Crystal, System, Theory, Nearest Ru neighbor distance of the Cl solute [Å], Nearest Al neighbor distance of the Cl solute [Å], Q_Bader(Cl solute) [e], "Atomic magnetic moment of the Cl solute, Hirshfeld partitioning [μB]", Voronoi volume of the Cl solute [Å³]
"RuAl (CsCl prototype), Σ5 (310)[001] symmetric tilt GB, Cl on Ru site", "energetically preferred site, 0.84 nm² of boundary area per solute atom", r2SCAN, 2.33, 2.34, -0.81, 0.00, 15.1